Task: estimate the WC result for neutral copper on the palladium site in intermetallic PdCu7 (Pmmm, orthorhombic) (32-atom cell).
Answer: D(E) averaged from about 0.4 eV below to about 0.4 eV above EF 0.286 states/eV per atom

Q: What does r2SCAN+rVV10 give for the indium gallium scandium antimonide InGaScSb3 (I4mm, tetragonal)?
A: The D(E) averaged from about 0.4 eV below to about 0.4 eV above EF is 0.424 states/eV per atom.

Q: What does DFT (LDA) give for the neutral selenium vacancy (next to 3 Mo) in MoVS2Se2 (P3m1, trigonal) (24-atom cell)?
A: The D(E) averaged from about 0.4 eV below to about 0.4 eV above EF is 0.513 states/eV per atom, the net spin magnetic moment per cell is 0.001 μ_B and the max. atomic spin moment ms is 0.000 μ_B.

Q: What does revPBE give for orthorhombic Mo2C?
A: The D(E) averaged from about 0.4 eV below to about 0.4 eV above EF is 0.587 states/eV per atom.